When Li2RaGeTe3Se in Cm is calculated with HSE06 hybrid DFT, the excess enthalpy over a mechanical mixture of I-42m Li2RaGeSe4 and I-42m Li2RaGeTe4 is 9.679 meV atom⁻¹.